Computed values

crystal, symmetry, system, functional, remark, result
Cl at an interstitial site in amorphous In-Ga-Zn oxide (In:Ga:Zn = 10:1:1 at. ratio), -, mean over sites, r2SCAN + transition-state theory, a learned potential made the glass; not checked against measurements; a lower hop is often missed; one hop doesn't show how mobile it is, "log10 ν for the lowest-barrier Cl move to another site, ν in s⁻¹, q = -1, at 100 °C -12.3; log10 ν for the lowest-barrier Cl move to another site, ν in s⁻¹, q = -1, at 250 °C -4.9; log10 ν for the lowest-barrier Cl move to another site, ν in s⁻¹, q = -1, at 400 °C -0.8"
MoN, Pnma, "Li migration by the vacancy mechanism, on Mo's site, paired with a vacancy of Mo, axes b < c < a", optB86b-vdW on r2SCAN geometries, "not checked against measurements; the perfect host can distort, which makes this less sure; a structure wasn't relaxed in its final electronic state", impurity–vacancy binding energy (positive if attractive) -0.11 eV
gaseous In(MeCp)Me, -, name: methyl(methylcyclopentadienyl)indium, binary-encounter-Bethe (BEB) theory on Hartree-Fock orbitals with an ωB97M-V threshold, this method missed its lab check, peak electron-impact total ionization cross section (TICS) 21.2 Å²
H-Si(111) surface with each top Si atom singly terminated, -, "etch step (*Si)3Si(OCH3) + HF(g) → (*Si)2SiF(OCH3) + *SiH (HF breaking the Si-Si back bond), 1.15 nm² cell", transition-state theory on rev-vdW-DF2//r2SCAN+rVV10, r2SCAN+rVV10 missed its lab check on barriers, "log10 of the rate of passage through the TS in s⁻¹ per free site from the gas-phase reactant at 1 Torr and 25 °C -19.4; log10 of the rate of passage through the TS in s⁻¹ per free site from the gas-phase reactant at 1 Torr and 250 °C -9.9; log10 of the rate of passage through the TS in s⁻¹ per free site from the gas-phase reactant at 1 Torr and 600 °C -4.6; log10 of the forward rate constant (s⁻¹) at 25 °C, starting from the adsorbed reactant -16.4; log10 of the forward rate constant (s⁻¹) at 250 °C, starting from the adsorbed reactant -4.0; log10 of the forward rate constant (s⁻¹) at 600 °C, starting from the adsorbed reactant 2.6"
antiparallel bilayer of CdI2-type ZnBr2 on HfSe2 sliding from AbC AcB to AbC BaC stacking, -, "sites lettered from the bottom, anions in capitals, strained to a common lattice", rev-vdW-DF2, not checked against measurements; sensitive to the choice of valence shells, "interlayer binding energy in AbC AcB stacking 15.98 meV Å⁻²; interlayer sliding energy barrier Eb from AbC AcB stacking order 17.14 meV per unit cell; area-normalised sliding barrier from the AbC AcB stacking 1.417 meV Å⁻²; interlayer sliding energy barrier Eb from AbC BaC stacking order 7.86 meV per unit cell; theoretical interlayer shear strength, sliding out of AbC AcB stacking 301 MPa"
monoclinic ZrO2, -, "vanadium-on-zirconium substitution, charge -2, spin 3/2, about C1 symmetry, nucleus: V with 6 O at 2.05 to 2.30 Å, part of the defect and with the most spin", HSE, -, N↑ − N↓ in the atom's Voronoi cell 2.689 electrons; local s-channel spin population (PAW-sphere projection) 0.013 electrons; p-projected spin magnetization within the atom's PAW sphere 0.014 electrons; d-projected spin magnetization within the atom's PAW sphere 2.599 electrons
oxidation of Si(GeH3)(OH)F–GeH3 (SiGe model cluster) at the Si–Ge bond by CH3COOOH(aq), -, "3 further explicit waters, etchant at 1 mol/L, an alternative to the lowest path found, multistep oxidation", ωB97M-V/C-PCM//B3LYP-D4, this method missed its lab check; ωB97M-V's barriers for Ge and SiGe are far above those from measured etch rates, "effective activation Gibbs energy at 25 °C (maximum rise above the lowest preceding minimum, reactants included) 77.7 kJ/mol"
gaseous Ta(OMe)5, -, name: pentamethoxotantalum, binary-encounter-Bethe (BEB) theory on G0W0 levels//ωB97X-D3(BJ), not checked against measurements, total EI cross section (70 eV) 29.4 Å²; total EI cross section (100 eV) 29.2 Å²; total EI cross section (200 eV) 24.0 Å²; total EI cross section (500 eV) 14.5 Å²; total EI cross section (1000 eV) 8.85 Å²